DFT results

formula & symmetry & system & expt. & theory & remark & result \\
\hline
cobalt & #227 & - & Co (hexagonal, P63/mmc): saturation moment per atom = 1.715 μB (near 0 K) & DFT-PBE & - & magnetic moment 1.72 μB/atom \\
Zr3PtS4Te4 & #6 & arsenic atom occupying a sulfur lattice site (site 1 of 4), substitution level 1/8 & - & rVV10 & - & substitution energy 1.75 eV \\
CdZnO2 & R3m & - & - & DFT-PBE & - & volume 14.5 Å³/atom \\
Zr3TaC4 & #221 & - & - & DFT-PBEsol & - & elastic Debye temperature 674.9 K \\
ordered Zn0.75Cd0.25O & #221 & - & - & DFT-PBE & - & formation energy -1.13 eV/atom \\
TaCo2Ni & R-3m & - & - & SevenNet-0 (machine-learned potential) & - & shear modulus (Hill average) 52.82 GPa; Young's modulus (Hill average) 147.9 GPa; elastic constant C11 325.3 GPa; elastic constant C12 227.4 GPa; elastic constant C13 196.4 GPa; elastic constant C33 339.1 GPa \\
PtPd2NiSi2Ge2 & #6 & - & - & DFT-PBE & doubtful: it includes the strain energy of another functional's geometry & formation energy -0.46 eV/atom \\
ordered In0.5Ga0.5Sb & #156 & (11-20) facet, thickness t = 4.5 Å & - & RPBE & - & ionization potential 4.93 eV \\
NaFeN & #36 & neutral sodium-site vacancy, biaxially strained by -1% in the (10-10) plane (ordered-cell indices), supercell of 24 atoms & - & DFT-PBE & doubtful & net spin moment of the cell 0.025 μB; largest spin moment on one atom 0.012 μB \\
TiMoSe4 & P-6m2 & V substituting for Mo, 1 in 4 & - & r2SCAN+rVV10 & - & density of states within about 0.4 eV of the Fermi level 0.392 states/eV per atom \\
Zn3AlGaO6 & #6 & - & - & SevenNet-l3i5 (machine-learned potential) & - & formation energy -1.84 eV/atom \\
Cd2Zn3S4Se & #8 & bromine atom occupying a sulfur lattice site (site 4 of 4), substitution level 1/12 & - & PBE+D4 & - & substitution energy 1.38 eV \\
Al2AsN & Cm & (010) surface, 3.6 Å film & - & DFT (LDA) & - & electron affinity 3.26 eV \\
Hf3ZrSi4Se4 & I4mm & - & - & DFT-PBE & doubtful: it includes the strain energy of another functional's geometry & energy of mixing from ZrSiSe and HfSiSe in the P4/nmm structure -1.348 meV/atom \\
α-tin & - & (110) facet, 4.7 Å film with H-terminated surfaces & - & DFT-r2SCAN & - & electron affinity 3.61 eV \\
RhNiAl2 & #123 & (110) facet, thickness t = 8.3 Å & - & DFT-PBEsol & - & density of states within about 0.2 eV of the Fermi level 0.393 states/eV per atom \\
lanthanum yttrium oxide & #156 & zirconium atom occupying an yttrium lattice site, doped with 25% zirconium & - & DFT-PBE & - & net spin moment of the cell 1 μB; largest spin moment on one atom 0.380 μB \\
LiAu3 & Pm-3m & (111) surface, 4.6 Å film & - & DFT-PBE & - & calculated band gap 0.00 eV \\
ZrTe2 & P-3m1 & sheet, 5 layers & - & DFT (LDA) & - & calculated band gap 0.00 eV \\
In3Se2S & Cm & sheet, 1 layer & - & PBE0@PBE & doubtful & ionization potential 6.95 eV \\
ZrSn2Se6 & #12 & ultrathin sheet, 1-layer slab & - & HSE03 & - & calculated band gap 0.77 eV \\
TiVO4 & #119 & (100) facet, thickness t = 5.6 Å & - & SevenNet-l3i5 (machine-learned potential) & - & surface energy 0.59 J/m2 \\
Al4PSbAs2 & #82 & - & - & PBE+D3(BJ) & doubtful: it includes the strain energy of another functional's geometry & energy of mixing from Al4PAs3 and Al4PSb3 in the I-42m structure 17.61 meV/atom \\
Ga3P2As & Imm2 & (010) surface, 11.8 Å film & - & DFT-PBE & - & surface energy 0.74 J/m2 \\